Calculated properties

cubic gallium antimonide, As atom occupying a Ga lattice site by G0W0@r2SCAN + r2SCAN+rVV10 relaxation energies (remark: an unsure finite-size correction; spin-orbit coupling matters here, and is left out; not converged with the cell's size; not checked against measurements) => ε(+/0) − E_v 0.47 eV
low-density amorphous InGaZnO₄ (4.75 g/cm³), Ga atom (bonded to 4 O; 3.66 Å from the defect) at interstitial H (charge -1; as H on metal; nearest metals In at 1.8 Å, Ga at 3.0 Å, Ga at 3.0 Å, In at 3.0 Å and Zn at 3.1 Å) by r2SCAN meta-GGA (remark: such values missed their lab check; a learned potential made the glass; usually not the lowest form at this charge) => ⁷¹Ga C_Q 19.7 MHz, quadrupole asymmetry parameter η 0.70